| Compound | System | Functional | Remark | Result |
|---|---|---|---|---|
| bare Mo(110) | reaction C5H14NSi* + H2O → SiMe3(NMe2) + OH* at a full inhibitor layer of (dimethylamino)trimethylsilane (bound by SiMe3(NMe2) → SiC5H14N* + ½ H2; 2.0 per nm²), 1.54 nm² cell | r2SCAN+rVV10 | - | Bader atomic charge of the C atom taking part in the reaction, at the transition state -1.26 e; Bader atomic charge of the N atom taking part in the reaction, at the transition state -1.43 e; Bader atomic charge of the O atom taking part in the reaction, at the transition state -1.21 e; Bader atomic charge of the H atom taking part in the reaction, at the transition state 0.51 e |
| a-SiO2 with a surface OH coverage of 4.1 per nm² | reaction [C6H14Si]H* + RuO4 → [C6H14Si]ORuO2(OH)* at a full inhibitor layer of butyl(dimethylamino)dimethylsilane (bound by SiMe2(nBu)(NMe2) + H* → SiC6H15* + C2H7N; 2.1 per nm²), 1.45 nm² cell | r2SCAN+rVV10 | one patch of a glass that a learned potential made; the slab has a lower form | Bader atomic charge of the C atom taking part in the reaction, at the transition state -0.07 e; Bader atomic charge of the H atom taking part in the reaction, at the transition state 0.39 e |
| bare Cu(111) | reaction Hf(NMe2)4 → C8H23HfN4* + H* (by C-H scission; Hf(NMe2)4 = tetrakis(dimethylamido)hafnium) at a full inhibitor layer of HCOOH (bound by HCOOH → CHO2* + ½ H2; 6.7 per nm²), 1.48 nm² cell | r2SCAN+rVV10 | an unconfirmed saddle; the inhibitors move aside, over an unknown barrier | Bader atomic charge of the C atom taking part in the reaction, at the transition state 0.54 e; Bader atomic charge of the H atom taking part in the reaction, at the transition state -0.11 e |
| bare W(110) | reaction IMe → C5H7N2* + H* (by C-H scission; IMe = 1,3-dimethylimidazol-2-ylidene), 1.13 nm² cell | r2SCAN+rVV10 | - | Bader atomic charge of the C atom taking part in the reaction, at the transition state 0.17 e; Bader atomic charge of the H atom taking part in the reaction, at the transition state -0.12 e |
| pristine Ru(0001) | reaction Ru(tmm)(CO)3 → Ru(tmm)(CO)2* + CO* (Ru(tmm)(CO)3 = tricarbonyl(trimethylenemethane)ruthenium) at a full inhibitor layer of C6H6 (bound by C6H6 → C6H6*; 2.5 per nm²), less one molecule per cell,, 1.57 nm² cell | r2SCAN+rVV10 | - | Bader atomic charge of the C atom taking part in the reaction, at the transition state 0.43 e |